Simulation summary

[LDA] Y2O3 (C2/m, monoclinic): m_e* = 0.78 m₀
[r2SCAN+SOC] Pb3S2I2 (C2/m): m_e* = 0.28 m₀
[HSE06] PbSnPo2 (R-3m, rhombohedral) (remark: doubtful: the gap is so narrow that the bands may be inverted): m_e* = 0.08 m₀
[r2SCAN] Hg2SiS4 (I-42m): m_e* = 0.21 m₀
[r2SCAN] CsKNaUCl6 (F-43m, cubic): m_e* = 0.49 m₀
[PBEsol] Ba2SrTi2O7 (Cmmm, orthorhombic): m_e* = 0.60 m₀
[PBEsol] ZnAlNO (Pca21): m_e* = 0.28 m₀
[r2SCAN] MgZnSiO4 (P2/m, monoclinic): m_e* = 0.37 m₀
[SCAN] Ca8BiAs3O2 (Amm2, orthorhombic): m_e* = 0.28 m₀
[PBEsol+D3] HgPF6Br (P1, triclinic): m_e* = 0.47 m₀
[r2SCAN] SrGeF (C2/m, monoclinic): m_e* = 0.09 m₀
[PBEsol] ordered Cd0.2Zn0.8S (Imm2, orthorhombic): m_e* = 0.16 m₀
[PBEsol] NbVO5 (P2_1/m, monoclinic): m_e* = 1.71 m₀
[optB86b-vdW] MgI2 (P3m1, trigonal): m_e* = 0.54 m₀
[PBEsol] ordered In0.4Ga0.6P (Imm2, orthorhombic): m_e* = 0.08 m₀
[HSE06+D3] Cu2TeBr6 (R-3, rhombohedral): m_e* = 0.72 m₀
[r2SCAN+D3(BJ)+SOC] ordered MoS1.5Te0.5 (P2/m, monoclinic): m_e* = 0.63 m₀
[r2SCAN] BaPbCr2O8 (I-4, tetragonal): m_e* = 1.93 m₀
[SCAN+rVV10] Ca2AgAu3Si2S8 (P2, monoclinic): m_e* = 0.31 m₀
[revTPSS] Sn2PtS5Se (Cm, monoclinic): m_e* = 0.75 m₀
[HISS] ordered Ga0.5Al1.5NP (P3m1, trigonal): m_e* = 0.22 m₀
[PBEsol] RaSb2O6 (P-31m, trigonal): m_e* = 0.38 m₀
[r2SCAN] CdCo2F6 (P-31m, trigonal) (remark: doubtful: two programs disagree under PBEsol): m_e* = 0.49 m₀
[PBEsol] SrAuP (P213): m_e* = 0.49 m₀
[HSE06] MgGa2Se3Te (C2, monoclinic): m_e* = 0.21 m₀
[LDA] RbY2TlS4 (P-6m2, hexagonal): m_e* = 0.77 m₀
[HSE06] ordered Ba0.5Sr0.25Ca0.25S (P2/m, monoclinic) (remark: doubtful): m_e* = 0.44 m₀
[rSCAN] Cs2LiIrBr6 (P-3m1, trigonal) (remark: doubtful): m_e* = 1.27 m₀
[HSE06] Ca2HgI4 (R-3m, rhombohedral), two-dimensional structure, number of layers: 2: m_e* = 0.52 m₀
[r2SCAN] K3In2Br5 (I4/mmm, tetragonal): m_e* = 0.36 m₀
[PBEsol+D3] ordered MgGeP0.5SbAs0.5 (C2, monoclinic): m_e* = 0.06 m₀
[MS1] ordered MgGe0.5Si0.5As2 (I-4, tetragonal) (remark: doubtful): m_e* = 0.55 m₀